{"formula": "CaTa₂Al₄", "sg": "I4/mmm", "xc": "r2SCAN meta-GGA", "net spin moment [μ_B/atom]": 0.00}
{"formula": "AgCuGeSe₃", "sg": "Cc", "xc": "HSE06 hybrid DFT", "net spin moment [μ_B/atom]": 0.00}
{"formula": "ThCo₂Ni₃", "sg": "Cmmm", "xc": "r2SCAN meta-GGA", "net spin moment [μ_B/atom]": 0.57}
{"formula": "KAs", "sg": "P2₁2₁2₁", "xc": "r2SCAN meta-GGA", "net spin moment [μ_B/atom]": 0.00}
{"formula": "α-GaAsO₄", "xc": "HSE06 hybrid DFT", "net spin moment [μ_B/atom]": 0.00}
{"formula": "spinel CoRh₂O₄", "xc": "r2SCAN meta-GGA", "net spin moment [μ_B/atom]": 0.00}
{"formula": "Nb₂Ru₆B", "sg": "Fm3̄m", "xc": "r2SCAN meta-GGA", "net spin moment [μ_B/atom]": 0.00}
{"formula": "Rh₄Pd₂In₂C", "sg": "I4/mmm", "xc": "r2SCAN meta-GGA", "net spin moment [μ_B/atom]": 0.08}
{"formula": "LaN₂", "sg": "C2/c", "xc": "r2SCAN meta-GGA", "net spin moment [μ_B/atom]": 0.00}
{"formula": "KNb₄O₆", "sg": "P4/mmm", "xc": "r2SCAN meta-GGA", "net spin moment [μ_B/atom]": 0.00}
{"formula": "K₂Ga₄O₇", "sg": "C222₁", "xc": "PBE0", "net spin moment [μ_B/atom]": 0.00}
{"formula": "BaCdGa4O8", "sg": "Imm2", "xc": "r²SCANh", "net spin moment [μ_B/atom]": 0.00}
{"formula": "GeSeS", "sg": "P2₁/c", "xc": "HSE06 hybrid DFT", "net spin moment [μ_B/atom]": 0.00}
{"formula": "NaAlTe₂", "sg": "I4̄2d", "xc": "r²SCAN+rVV10", "net spin moment [μ_B/atom]": 0.00}
{"formula": "CaSn₂O₄", "sg": "Imma", "xc": "r2SCAN meta-GGA", "net spin moment [μ_B/atom]": 0.00}
{"formula": "Bi₂S₃", "sg": "R3̄m", "xc": "r²SCAN+D4", "net spin moment [μ_B/atom]": 0.00}